Computed values

When Pd8BaP2 (C2/m) is calculated with r2SCAN, the interband ε_2 at 0.5 eV is 58, the interband ε_2 at 0.75 eV is 41, the interband ε_2 at 1 eV is 33, the interband ε_2 at 1.25 eV is 27, the interband ε_2 at 1.5 eV is 24 and the interband ε_2 at 2 eV is 19.

We ran r2SCAN on PuBi2TlO8 (C2/m) and found that its magnetic moment is 0.00 μB per atom.

We ran r2SCAN+rVV10 on Cs6OCl4 (R-3c) and found that its electron DOS effective mass is 0.43 m0, its effective density of states in the conduction band at room temperature is 7e+18 cm⁻³, its energy difference between the first and second conduction bands is 0.76 eV, its m_h is 27 m0, its hole density-of-states effective mass is 21 m0 and its valence-band effective DOS at room temperature is 2.4e+21 cm⁻³.

When ScCoKBr6 (C2) is calculated with r2SCAN+U+rVV10, the electron effective mass along the b axis is 27 m0.

When GaZn3TlO6 (R3m) is calculated with r2SCAN, the electron band mass is 0.22 m0.

We ran r2SCAN on BeP2O6 (P21/c) and found that its P 3p PDOS per atom integrated over occupied states is 1.1, its occupied P 3p band center relative to the valence band maximum is -5.67 eV, its O 2p PDOS per atom integrated over occupied states is 5.0 and its occupied O 2p band center relative to the valence band maximum is -2.86 eV.

We ran r2SCAN on 119Sn Mössbauer spectroscopy of SnPt5Mn (P4/mmm) and found that its Sn Mössbauer isomer shift with respect to CaSnO3 or SnO2 is 1.40 mm/s, its quadrupole splitting ΔE_Q of Sn is 0.59 mm/s, its principal EFG component V_zz at the Sn site is -7.17 ×10²¹ V/m² and its electric field gradient asymmetry η at the tin nucleus is 0.00.

We ran HSE06 on Pa2InK3Te6 (C2/m) and found that its calculated E_gap is 0.83 eV.

We ran r2SCAN+U on BaFePO5H (P212121) and found that its principal EFG component V_zz at the H site is 4.20 ×10²¹ V/m², its electric field gradient asymmetry η at the hydrogen nucleus is 0.07, its unsigned quadrupole coupling constant (QCC) of H is 0.290 MHz, its maximum hydrogen nuclear quadrupole resonance (NQR) frequency is 0.223 MHz, its principal EFG component V_zz at the P site is 1.01 ×10²¹ V/m² and its electric field gradient asymmetry η at the phosphorus nucleus is 0.29.

We ran r2SCAN on PtGeTe (Pca21) and found that its energy separation between the two highest valence bands is 0.42 eV.

When HgCs2Br4 (P21/c) is calculated with r2SCAN+rVV10, the calculated E_g^dir is 2.91 eV and the calculated E_g^SOC is 2.83 eV.

When Zn2La2N3 (C2/m) is calculated with r2SCAN, the unsigned quadrupole coupling constant (QCC) of Zn is 13.6 MHz and the maximum zinc nuclear quadrupole resonance (NQR) frequency is 4.08 MHz.

When Cr2CoIr (P4/mmm) is calculated with r2SCAN, the R(450 nm) is 63 %, the R(550 nm) is 60 %, the R(633 nm) is 56 % and the R(650 nm) is 56 %.

When Tl2Sr2NpO6 (C2/m) is calculated with r2SCAN shifted to the HSE06 gap, the index of refraction at 589 nm along a principal axis tilted 33° from a is 2.08, the n (λ = 589 nm, E at 50° to c) is 2.11 and the refractive index n_b at 589 nm is 2.15.

When BiSnZn2Ba (P4/nmm) is calculated with r2SCAN+rVV10, the N(E_F) with SOC is 0.26 per eV per atom.

We ran r2SCAN on Hg3Zr (Pm-3m) and found that its DOS at E_F is 0.81 per eV per atom.